Calculated properties

According to DFT (PBEsol), GeSi5C2 (Pmm2, orthorhombic) ([100] axis strained uniaxially by +2.4%) has a density of states within about 0.2 eV of the Fermi level of 0.120 states/eV per atom, an energy relative to the unstrained cell of 2.235 meV/atom and a uniaxial stress, positive in tension of 2.683 GPa.
At the TM level, In2NAs (P3m1, trigonal) (-3% isotropic strain within the (10-10) plane) shows a density of states within about 0.2 eV of the Fermi level of 0.135 states/eV per atom.